First-principles data

the (0 1 0) BiSc₆Se₃ surface (P2₁/m, #11) (7.7 Å film) was studied in BEEF-vdW, where its work function equals 3.6 eV.
Within TASK, an isolated sheet of SbTeCl (P3m1, #156) (2 layers) is found to have a mean electron mass of 0.18 m_e.
A (101̄0) slab of PdF₃ (palladium(II) hexafluoropalladate(IV)) (P321, #150) (15.6 Å film) was studied in r²SCAN+SOC (remark: doubtful: it includes the strain energy of another functional's geometry), where its surface energy equals 0.4 J/m2.
Within DFT (r2SCAN), the Cl_S defect in ordered Cd₀.₂₅Hg₀.₇₅S₀.₂₅Te₀.₇₅ (Amm2, #38) (1 in 4) is found to have a substitution energy of -0.2 eV.
The Se_I defect in PtBr₂I₂ (Cmmm, #65) (1 in 10) was studied in ωB97X, where its net spin moment of the cell equals 1 μB and its largest spin moment on one atom equals 0.589 μB.
Within HISS, the (0 1 0) GaIrYLa surface (Amm2, #38) (8.3 Å film) is found to have a density of states within about 0.2 eV of the Fermi level of 0.627 states/eV per atom.
A neutral Cu interstitial in NiAg2CuO4 (P2/m) (32-atom cell) was studied in DFT (r2SCAN), where its density of states within about 0.4 eV of the Fermi level equals 0.310 states/eV per atom, its spin polarisation near the Fermi level equals 31.74 %, its net spin moment of the cell equals 8.632 μB and its largest spin moment on one atom equals 0.949 μB.
RuTi₂ (I4/mmm, #139) was studied in DFT (PBEsol), where its density of states within about 0.4 eV of the Fermi level equals 1.007 states/eV per atom.
Si substituting for Sn in MgAg2SnTe4 (I-4) (1 in 5) was studied in hybrid DFT (HSE06), where its calculated widest gap near the Fermi level equals 1.288 eV and its calculated gap between filled and empty levels equals 1.288 eV.
Within hybrid DFT (HSE06), the (112̄0) Cu₂AgNi surface (R3̄m, #166) (3.9 Å film) is found to have a calculated band gap of 0.0 eV.
The (11-20) surface of AgZnGa (P3m1) (8.8 Å film) was studied in DFT (PBEsol), where its surface energy equals 0.9 J/m2.
Br substituting for Te in Zr4S2Se5Te (P3m1) (1 in 4) was studied in vdW-DF3-opt1, where its density of states within about 0.4 eV of the Fermi level equals 0.258 states/eV per atom.